Simulation summary

At the PBEsol ΔSCF on r²SCAN+rVV10 geometries level, a surface Cu atom (bonded to 8 Cu, and to N of the adsorbate; 0.1 Å above the adsorbate-free surface's top heavy atom) beside intact adsorbed NH3 on Cu(100) (clean surface) (surface coverage 0.99 nm⁻²) shows a BE(Cu 2p3/2) relative to the Fermi edge with single-line experimental calibration of 932.43 eV and a XPS chemical shift of Cu 2p3/2 from the substrate component of -0.38 eV.
At the HSE06 ΔSCF on r²SCAN+rVV10 geometries level, a surface Cu atom (bonded to O, and to N of the adsorbate; 0.4 Å below the adsorbate-free surface's top heavy atom; one of 2 alike) beside intact adsorbed HfCp(NMe2)3 on clean Cu2O(111) (surface coverage 0.81 nm⁻²) (remark: its lab check passed, but had no case like this; another termination may be more stable; the surface is metastable, as it has a lower form; partly dissociated, with a bond stretched by over 18%; its calibration, in a metal, may not carry over; less sure for a transition metal in a compound) shows a Cu 2p3/2 binding energy (referenced to the vacuum level of the adsorbate-free surface, calibrated to one measured line) of 937.67 eV.